DFT results

According to LDA on r2SCAN+rVV10 geometries, an isolated slab with 8 metal-atom layers built from bulk P42/nmc Hf0.5Zr0.5O2 in the (001) orientation (indexed using lattice parameters 3.6, 3.6 and 5.2 Å, alternating planes of hafnium and zirconium, uptake of 2 H2O per 26 Å² cell on each face) (remark: not checked against measurements; it may have no barrier to the lower form; sensitive to the arrangement of H; only metastable) has a magnitude of the difference between its faces' vacuum levels of 0.78 eV.